{"formula": "amorphous Ga₂O₃", "case": "Ga atom (neighbours O at 1.85, 1.86 and 1.90 Å; nearest metal Ga at 2.87 Å; 1.68 Å from the defect) with the most spin in its sphere at an O vacancy (charge +1; the missing O was bonded to 3 Ga; nearest metals Ga at 1.7 Å, Ga at 2.0 Å, Ga at 2.3 Å, Ga at 3.1 Å and Ga at 3.6 Å)", "xc": "LAK on r2SCAN geometries", "remark": "not checked against measurements; a learned potential made the glass; the isotropic part lacks core polarization; this form is never the stable one in HSE06", "⁶⁹Ga isotropic HFC constant [MHz]": 1966, "principal ⁶⁹Ga hyperfine coupling constant of smallest magnitude [MHz]": 1895, "intermediate-magnitude principal value of the ⁶⁹Ga hyperfine tensor [MHz]": 1900, "⁶⁹Ga hyperfine principal value (largest in magnitude) [MHz]": 2104}